Calculated properties

Compound & Symmetry & Theory & Average volume per atom [Å^3/atom] \\
\hline
TaNi$_{6}$In & P4/mmm, No. 123 & r2SCAN & 12.3 \\